PBEsol on HSE06 geometries gives the Sn-H pair (Sn(Ga)–H(i)) in gallium monoarsenide (GaAs) (charge +1, spin 1/2, about C3v symmetry, nucleus: As with 3 Ga at 2.47 Å and 1 Sn at 2.60 Å, 2.6 Å from the atom with the most spin, mean of 3 alike) (remark: this charge is never the stable one; the isotropic part lacks core polarization; in a test radical the isotropic part was over 25% off the all-electron value) a ⁷⁵As isotropic hyperfine coupling constant a_iso of 24.9 MHz and a b(⁷⁵As) (anisotropic hf term, A∥ = a + 2b) of 24.8 MHz.
PBEsol on HSE06 geometries gives the As-As pair (As(N)–As(N)) in gallium mononitride (GaN) (charge +1, spin 1/2, about Cs symmetry, nucleus: As with 4 Ga at 2.28 to 2.34 Å, part of the defect and with the most spin, mean of 2 alike) (remark: the isotropic part lacks core polarization; in a test radical the isotropic part was over 25% off the all-electron value) a ⁷⁵As isotropic hyperfine coupling constant a_iso of 121 MHz and a b(⁷⁵As) (anisotropic hf term, A∥ = a + 2b) of 101 MHz.